Calculated properties

monoclinic ordered Ga0.125Al0.875N (space group Cm), C_{i} defect, ordered alloy by DFT-r2SCAN (remark: the spin is unsure; a lower state may be missing) => on-site magnetic moment of C in the -1 charge state, integrated over the PAW sphere 0.31 μ_B
wurtzite ZnO, C_{O} defect by DFT-r2SCAN (remark: the spin is unsure) => on-site magnetic moment of C in the +1 charge state, integrated over the PAW sphere 0.97 μ_B, on-site magnetic moment of C in the 0 charge state, integrated over the PAW sphere 0.65 μ_B, on-site magnetic moment of C in the -1 charge state, integrated over the PAW sphere 0.33 μ_B
cristobalite-like GeSe2 (space group I-42d), interstitial C by r2SCAN+rVV10 (remark: the spin is unsure; a lower state may be missing) => on-site magnetic moment of C in the -1 charge state, integrated over the PAW sphere 0.16 μ_B
monoclinic HfO2, C_{O} defect, at the 4e position, surrounded by 3 hafnium and 1 oxygen atoms averaging 2.19 Å away by DFT-r2SCAN (remark: the spin is unsure; this charge state isn't settled) => on-site magnetic moment of C in the +3 charge state, integrated over the PAW sphere 0.32 μ_B, on-site magnetic moment of C in the +1 charge state, integrated over the PAW sphere 0.35 μ_B, on-site magnetic moment of C in the 0 charge state, integrated over the PAW sphere 0.74 μ_B, on-site magnetic moment of C in the -1 charge state, integrated over the PAW sphere 0.33 μ_B